{"formula": "thiophene adsorbed on Ru(0001), with a full layer of H in fcc hollows", "case": "0.99 intact molecules per nm²", "xc": "r2SCAN+rVV10", "Bader charge on the adsorbate (net, positive for electron loss) [e]": 0.04, "ΔΦ [eV]": -0.25}